{"compound": "MgS2", "space_group": "R-3m", "system": "(11-20) surface, 3.9 Å film", "method": "DFT-r2SCAN", "VBM depth below vacuum [eV]": 5.91}
{"compound": "AsSbTe3", "space_group": "C2/m", "system": "free-standing 2D crystal, 1L", "method": "optB86b-vdW", "VBM depth below vacuum [eV]": 4.82}
{"compound": "rubidium hydrosulfide(100)", "space_group": "Cmcm", "system": "12.2 Å thick film", "method": "DFT-r2SCAN", "VBM depth below vacuum [eV]": 4.48}
{"compound": "Al2As3B", "system": "(010)-oriented slab, ~11 Å thick, indexed on the ordered crystal's axes", "method": "r2SCAN+D3(BJ)", "VBM depth below vacuum [eV]": 4.84}
{"compound": "Cl6IrMgRb(11-20)", "space_group": "P312", "system": "12.5 Å thick film", "method": "HSEsol+SOC", "VBM depth below vacuum [eV]": 7.01}
{"compound": "Hg2SeTe", "space_group": "Pmn21", "system": "(100) surface, 6.7 Å film", "method": "DFT-HSE06", "VBM depth below vacuum [eV]": 5.55}
{"compound": "CdSbO2Cl", "space_group": "P21/m", "system": "(110) surface, 9.9 Å film", "method": "DFT-r2SCAN", "VBM depth below vacuum [eV]": 6.54}
{"compound": "Bi2Te3", "space_group": "Pnma", "system": "sheet, 1 layer", "measured": "Bi2Te3 (R-3m): ionisation energy = 5.3 eV (photoemission threshold)", "method": "TM", "VBM depth below vacuum [eV]": 5.26}
{"compound": "alpha-GaBr2", "space_group": "Pnna", "system": "(001) surface, 15.0 Å film", "method": "SOGGA", "VBM depth below vacuum [eV]": 6.60}
{"compound": "FrTe2V(001)", "space_group": "C2/c", "system": "5.6 Å thick film", "method": "r2SCAN+D3(BJ)", "VBM depth below vacuum [eV]": 4.63}
{"compound": "CsNaTe(100)", "space_group": "P4/nmm", "system": "10.5 Å thick film", "method": "DFT-HSE06", "VBM depth below vacuum [eV]": 4.03}
{"compound": "GeO8Sn2Zn2(100)", "space_group": "C2/m", "system": "5.2 Å thick film", "method": "DFT-r2SCAN", "VBM depth below vacuum [eV]": 7.44}
{"compound": "F2O6P2Zr", "space_group": "P-3m1", "system": "free-standing 2D crystal, 1L", "method": "r2SCAN-L", "VBM depth below vacuum [eV]": 7.93}
{"compound": "FGaS", "space_group": "Pnnm", "system": "free-standing 2D crystal, 1L", "method": "DFT (LDA)", "VBM depth below vacuum [eV]": 8.80}
{"compound": "Mo3S9SeW2", "system": "free-standing 2D crystal", "method": "DFT-HSE06", "remark": "doubtful", "VBM depth below vacuum [eV]": 6.11}
{"compound": "BaAg2Te2", "space_group": "Pnma", "system": "(010) surface, 6.9 Å film", "method": "DFT-HSE06", "VBM depth below vacuum [eV]": 4.44}
{"compound": "Ca2MnN3(001)", "space_group": "P-1", "system": "11.5 Å thick film", "method": "DFT-r2SCAN", "VBM depth below vacuum [eV]": 3.09}
{"compound": "InSbSe3(100)", "space_group": "Pnma", "system": "5.0 Å thick film", "method": "HISS", "VBM depth below vacuum [eV]": 5.91}
{"compound": "AsBi3S3(010)", "space_group": "P2_1/m", "system": "10.3 Å thick film", "method": "HISS", "VBM depth below vacuum [eV]": 5.05}
{"compound": "ordered PtS0.5Se1.5", "system": "free-standing 2D crystal", "method": "r2SCAN+SOC", "remark": "doubtful", "VBM depth below vacuum [eV]": 6.08}
{"compound": "BeCsF3(100)", "space_group": "P2_12_12_1", "system": "7.2 Å thick film", "method": "DFT-r2SCAN", "VBM depth below vacuum [eV]": 7.41}
{"compound": "As5BGa2In2(010)", "space_group": "Cm", "system": "7.9 Å thick film", "method": "DFT-PBEsol", "VBM depth below vacuum [eV]": 4.91}
{"compound": "I6Li2Pd", "system": "substitutional Na impurity at the Li site (Na_{Li}) in a sheet, 1 out of 8", "method": "DFT-PBEsol", "VBM depth below vacuum [eV]": 6.08}
{"compound": "Cd4HgTe5", "space_group": "I-4m2", "system": "(100) surface, 4.6 Å film", "method": "DFT-PBEsol", "VBM depth below vacuum [eV]": 5.27}